Calculated properties

NiCo3Si8 (Pm-3m, no. 221), Si 2p3/2 photoelectron line / hybrid DFT (HSE06) / binding energy from the Fermi level 99.37 eV
Co2GeS4 (Fd-3m, no. 227), at 600 K / DFT (r2SCAN) (remark: metallic, and in good metals electrons carry most of the heat; the lattice part leaves out scattering by electrons, so may be too high) / lattice thermal conductivity 2.5 W/(m K) / isotopically pure lattice thermal conductivity 2.5 W/(m K) / lattice thermal conductivity in 100 nm grains 2.2 W/(m K) / lattice thermal diffusivity 1.0 mm²/s / isochoric heat capacity 2.46 MJ/(m³ K) / heat capacity weighted anharmonic linewidth percent of frequency 4.0
IrLiF6 (R-3, no. 148) / DFT (r2SCAN) / mean phonon frequency (Li) 304 cm-1 / mean phonon frequency (Ir) 197 cm-1 / mean phonon frequency (F) 318 cm-1
FeNd3O6 (Cmc2_1, no. 36) / r2SCAN+U / rms displacement along one axis at 298 K (Nd) 0.068 Å / rms displacement along one axis at 298 K (Fe) 0.071 Å / rms displacement along one axis at 298 K (O) 0.082 Å
Ge2TeS2 (Cc) / r2SCAN+rVV10 and r2SCAN / electron Frohlich coupling 1.24 / electron polaron binding 35 meV / electron polaron mass 1.3 m_e / hole Frohlich coupling 1.35 / hole polaron binding 38 meV / hole polaron mass 1.6 m_e
Cd(OH)2 (Cm) / DFT (r2SCAN) / elastic constant (C44) 21.9 GPa / elastic constant (C55) 28.9 GPa / elastic constant (C66) 23.4 GPa / elastic constant (C15) 4.6 GPa / elastic constant (C25) 1.0 GPa / elastic constant (C35) -12.2 GPa
RbHf2Br9 (P2/c) / r2SCAN+rVV10 / vibrational free energy (50 K) 18 meV/atom / vibrational free energy (100 K) 9 meV/atom / vibrational free energy (200 K) -23 meV/atom / vibrational free energy (298 K) -67 meV/atom / vibrational free energy (600 K) -245 meV/atom / vibrational free energy (1000 K) -542 meV/atom
GaCuGeS4 (I-4, no. 82) / DFT (r2SCAN) / rms displacement at 298 K (Cu, c) 0.120 Å / rms displacement at 298 K (Cu, perpendicular to c) 0.115 Å / rms displacement at 298 K (Ga, c) 0.088 Å / rms displacement at 298 K (Ga, perpendicular to c) 0.097 Å / rms displacement at 298 K (Ge, c) 0.086 Å / rms displacement at 298 K (Ge, perpendicular to c) 0.085 Å